DFT results

1. HfZr4NbN6 (space group P3m1), neutral N vacancy (site 1 of 6), 36-atom cell: rMS-RPBEl density of states within about 0.4 eV of the Fermi level 0.342 states/eV per atom
2. (0001)-oriented CuAg8 surface (space group P-31m), 13.9 Å film: HSE03 work function 4.30 eV
3. Pt3CuAl6 (space group P3m1), neutral Pt interstitial, 40-atom cell, from the pure elements: r2SCAN-L (remark: doubtful: it includes the strain energy of another functional's geometry) formation energy -1.37 eV
4. CaC2-III (space group C2/m), Si dopant on a C site (4-fold site), 1 in 48: MACE-MPA-0 (machine-learned potential) substitution energy 2.44 eV
5. graphite (C) (space group P63/mmc), Co substitutional (site 1 of 2), 2.08% Co: HSE06 calculated gap between filled and empty levels 0.000 eV
6. (11-20)-oriented Zn5S2SeTe2 surface (space group R3m), 6.0 Å film: r2SCAN+SOC (remark: doubtful: it includes the strain energy of another functional's geometry) surface energy 0.33 J/m²
7. (100)-oriented Hf2N2Se surface (space group Immm), 7.1 Å film: LDA electron affinity 2.89 eV
8. AgRh2Sc3 (space group P4/mmm): PBEsol bulk modulus 121 GPa
9. Ga5In2Sb7 (space group P1), Te dopant on a Sb site (site 5 of 7), 1 in 14: r2SCAN lattice constant a 4.454 Å, lattice constant b 7.699 Å, lattice constant c 13.31 Å, mean distance from the doped site to its 4 nearest neighbours 2.783 Å, change in volume per atom 1.621 %
10. CuAgYLa, (110)-oriented film, about 8 Å thick, with Zn for the outermost Ag: HSE12s work function 3.16 eV
11. RhRu3Y4 (space group P4/mmm), Ag dopant on a Ru site (site 2 of 3), 1 in 12: SCAN+rVV10 density of states within about 0.4 eV of the Fermi level 0.568 states/eV per atom
12. (11-20)-oriented AlZnHf4N2 surface (space group P-6m2), 4.8 Å film: PBEsol calculated band gap 0.00 eV
13. InAg2Y5 (space group I4/mcm), neutral vacancy on the Y sublattice (14-fold site), 32-atom cell, from the pure elements: r2SCAN formation energy 1.60 eV
14. ScInZnSe3 (space group P21/m), neutral Zn vacancy, 24-atom cell: r2SCAN mean outward shift of the defect site's first shell of neighbours 0.054 Å, largest shift of a host atom 0.704 Å
15. V6Mo (space group C2/m), (100) surface, 13.3 Å film: HSE06 work function 4.04 eV
16. AgAuLiPO4 (space group I-4): r2SCAN+D4 calculated band gap 0.57 eV
17. HfSSe (space group P-1), Cl substituting for S, 1 in 12: LDA (remark: doubtful: it includes the strain energy of another functional's geometry) substitution energy -0.49 eV
18. CoZr6As2 (space group P31m), neutral vacancy on the Zr sublattice (13-fold site), 27-atom cell: HSE06 density of states within about 0.4 eV of the Fermi level 0.665 states/eV per atom
19. Zn2SeTe (space group I-42d): WC hole mass (harmonic mean over directions) 0.204 m_e
20. (10-10)-oriented Sn2Al3FeY3 surface (space group P-62m), 18.6 Å film: r2SCAN mean distance to the nearest neighbour 2.734 Å, distance between the film's outermost nuclei 17.08 Å, shortest distance between two atoms 2.573 Å
21. In2SSe2 (space group C2/m): TM (remark: doubtful) hole mass (harmonic mean over directions) 0.776 m_e
22. Pd8Pt4ZrHf3 (space group I4/mmm): PBEsol formation energy -0.98 eV per atom
23. ZnIrZr2 (space group P21/m): PBEsol density of states within about 0.2 eV of the Fermi level 0.511 states/eV per atom
24. Zn2SnSiN4 (space group Pmn21), Ge substituting for Si, 1 in 4: optB86b-vdW (remark: doubtful: it includes the strain energy of another functional's geometry) substitution energy 2.57 eV